crystal & symmetry & system & theory & electronic density of states near the Fermi level (within about 0.4 eV) [states/eV per atom] \\
\hline
AuCu14Zn & Amm2 & neutral carbon interstitial (C_i), simulation box of 48 atoms & hybrid DFT (HSE06) & 0.227 \\
Mg3Ir2ZnSi2 & P3m1 & cadmium-for-magnesium substitution (Cd_Mg) (next to 4 Ir, 4 Mg and 3 Si), 1 out of 12 & optB88-vdW & 0.246 \\